First-principles data

DFT (r2SCAN) run on La2IrIn8 (P4/mmm) finished: formation energy from the elements = -0.56 eV/atom
r²SCAN+rVV10 run on VSnSe4 (P2/m) (remark: doubtful: it includes the strain energy of another functional's geometry) finished: formation energy from the elements = -0.55 eV/atom
DFT (PBEsol) run on cadmium metaphosphate (CdP2O6) (C2/m) finished: formation energy from the elements = -1.79 eV/atom
DFT (LDA) run on NbAg3 (Pm-3m) finished: formation energy from the elements = 0.56 eV/atom
rVV10 run on MnFe2Ga (I4/mmm) (remark: doubtful: it includes the strain energy of another functional's geometry) finished: formation energy from the elements = -0.07 eV/atom
DFT (PBE) run on CdPbH3F3 (Pmmm) (remark: doubtful: it includes the strain energy of another functional's geometry) finished: formation energy from the elements = -0.73 eV/atom
WC run on SnGe (P3m1) finished: formation energy from the elements = 0.08 eV/atom
DFT (r2SCAN) run on L10 CoPt (P4/mmm) (remark: doubtful: it includes the strain energy of another functional's geometry) finished: formation energy from the elements = -0.14 eV/atom
PET-MAD-S 1.6 (machine-learned potential) run on TiWCN (Cm) finished: formation energy from the elements = -0.77 eV/atom
SCAN run on palladium monoselenide (PdSe) (P6_3mc) (remark: doubtful: it includes the strain energy of another functional's geometry) finished: formation energy from the elements = -0.11 eV/atom
MACE-MPA-0 (machine-learned potential) run on L12 TaIr3 (Pm-3m) finished: formation energy from the elements = -0.68 eV/atom
DFT (PBE) run on YGa3N4 (Cmmm) finished: formation energy from the elements = -0.33 eV/atom
DFT (LDA) run on Cs2RbTaSe8 (I-42m) finished: formation energy from the elements = -0.73 eV/atom
DFT (LDA) run on MoReS2Se2 (P3m1) finished: formation energy from the elements = -0.68 eV/atom
MACE-MPA-0 (machine-learned potential) run on Tl3Cl2Br (P-6m2) finished: formation energy from the elements = -1.06 eV/atom
PBE+U run on LiNiAsO4 (Pnma) finished: formation energy from the elements = -1.83 eV/atom